DFT results

DFT (r2SCAN) gives an O atom (bonded to 3 In and 1 Ga; 3.93 Å from the defect) at an O vacancy holding two H (charge 0; as two H on metals; the missing O was bonded to 3 In and 1 Ga; nearest metals In at 2.1 Å, Ga at 2.2 Å, In at 2.3 Å, In at 2.4 Å and In at 3.3 Å) in amorphous InGaO_x (In/Ga = 3/1) (remark: not checked against measurements; a learned potential made the glass; with the core hole its sign may differ) an initial-state O 1s core-level shift (CLS) from the mean O binding energy in the defect-free film of -0.10 eV and a change in the atom's initial-state O 1s binding energy on introducing the defect of 0.11 eV.
DFT (r2SCAN) gives an O atom (bonded to 3 In and 1 Ga; to 2 In and 1 Ga without the defect; 2.67 Å from the defect) at interstitial H (charge +1; as a hydroxyl; nearest metals Ga at 2.4 Å, Zn at 2.4 Å, Zn at 2.7 Å, In at 3.0 Å and In at 3.2 Å) in amorphous multicomponent oxide with In, Ga and Zn cations in a mole ratio of 3:1:1 (remark: not checked against measurements; a learned potential made the glass; without the cell's charged background, about 0.2 eV higher per unit of positive charge; with the core hole its sign may differ) an initial-state O 1s core-level shift (CLS) from the mean O binding energy in the defect-free film of 0.19 eV and a change in the atom's initial-state O 1s binding energy on introducing the defect of 0.34 eV.
DFT (r2SCAN) gives an O atom (bonded to 1 In and 3 Zn; 2.97 Å from the defect) at interstitial H (charge -1; as H on metal; nearest metals Zn at 1.6 Å, In at 1.9 Å, Zn at 2.4 Å, Zn at 3.1 Å and Zn at 3.4 Å) in amorphous InZnO_x (In/Zn = 1/3) (remark: not checked against measurements; a learned potential made the glass; usually not the lowest form at this charge; without the cell's charged background, about 0.2 eV higher per unit of positive charge; with the core hole its sign may differ) an initial-state O 1s core-level shift (CLS) from the mean O binding energy in the defect-free film of 0.45 eV and a change in the atom's initial-state O 1s binding energy on introducing the defect of 0.16 eV.
DFT (r2SCAN) gives an O atom (bonded to 3 In and 1 Ga; 3.42 Å from the defect) at an O vacancy holding one H (charge -1; as H on metal; the missing O was bonded to 2 In and 2 Zn; nearest metals In at 1.6 Å, In at 2.0 Å, Zn at 2.1 Å, Zn at 3.2 Å and Zn at 3.5 Å) in amorphous multicomponent oxide with In, Ga and Zn cations in a mole ratio of 5:1:3 (remark: not checked against measurements; a learned potential made the glass; metals trap two of the electrons, and in HSE06 such forms are almost never as stable as charge +1; without the cell's charged background, about 0.2 eV higher per unit of positive charge; with the core hole its sign may differ) an initial-state O 1s core-level shift (CLS) from the mean O binding energy in the defect-free film of -0.11 eV and a change in the atom's initial-state O 1s binding energy on introducing the defect of 0.20 eV.